Simulation summary

We ran r2SCAN+rVV10 on the (100) surface of BeHgSi$_2$As$_4$ [I$\bar{4}$, #82] and found that its E$_{vac}$ − E$_{VBM}$ is 5.16 eV. When Ni$_4$Zn$_2$Si$_6$H [Cmm2, #35] (no spin) is calculated with DFT (r2SCAN), the volumetric mass density is 5.48 g/cc, the cohesive energy E$_c$ is 4.20 eV/atom and the N(E$_F$) is 0.238 per eV per atom. When the (001) surface of olivine-type Ca$_2$SnS$_4$ is calculated with r2SCAN+rVV10, the surface energy γ is 0.74 J/m2. We ran DFT (r2SCAN) on CsTa2O2 [No. 139] and found that its total magnetic moment per atom is 0.00 μ_B/atom. We ran DFT (r2SCAN) on Co$_5$Pt$_4$ [I4/mmm, #139] and found that its total magnetic moment per atom is 1.28 μ_B/atom. We ran DFT (r2SCAN) on the (130) surface of Ni3Ir3B5 [Cmcm] (slab: large) and found that its E$_{ads}$ of H$_2$O (r2SCAN) is -0.64 eV, its E$_{ads}$ of NH$_3$ (r2SCAN) is -0.82 eV and its r2SCAN adsorption energy difference (H$_2$O minus NH$_3$) is 0.18 eV. We ran r2SCAN+U on gamma-iron(III) oxide-hydroxide [Cmc2$_1$, #36] and found that its volumetric mass density is 3.95 g/cc and its decomposition energy ΔE$_d$ (compound minus competing phases) is 25 meV/atom. Experimentally, it has a density of 3.96 g/cm³ (lepidocrocite, γ, calculated from X-ray cell). We ran DFT (r2SCAN) on the neutral Fe vacancy in FeCoAl$_2$ [I4/mmm, #139] and found that its total magnetic moment difference (cell with one vacancy minus perfect cell) is 2.22 Bohr magnetons. We ran DFT (r2SCAN) on the (110) surface of VCoNi2 [Cmcm] and found that its surface energy γ is 2.62 J/m2. When PtTi2O6 [P42/mnm] is calculated with DFT (r2SCAN), the total magnetic moment per atom is 0.00 μ_B/atom. We ran r2SCAN+rVV10 on the (10$\bar{1}$4) surface of La$_3$AsSe$_3$ [R3c, #161] and found that its surface energy γ is 0.99 J/m2. When NbIr$_3$ [P6$_3$/mmc, #194] is calculated with DFT (r2SCAN), the volumetric mass density is 18.76 g/cc, the decomposition energy ΔE$_d$ (compound minus competing phases) is 7 meV/atom, the cohesive energy E$_c$ is 7.60 eV/atom and the N(E$_F$) is 0.35 per eV per atom. Experimentally, NbIr3 (L12, Pm-3m) has a density of 18.8 g/cm³. When Al$_{14}$P$_8$Te$_9$ [P2$_1$, #4] is calculated with hybrid DFT (HSE06), the calculated E$_g$^dir is 1.89 eV. When lanthanum pyrosilicate [C2/m, #12] is calculated with an estimate of Ce³⁺'s light (r2SCAN+U ΔSCF and a learned potential's force constants), the estimated Ce³⁺ Stokes shift is 0.28 eV and the estimated FWHM of each of the two Ce³⁺ emission bands at 300 K is 227 meV. We ran DFT (r2SCAN) on Al$_2$Hf$_5$N$_3$ [R$\bar{3}$m, #166] and found that its incompressibility is 181 GPa. We ran hybrid DFT (HSE06) on K2BeSiS4 [C2/c] and found that its calculated band gap is 3.73 eV.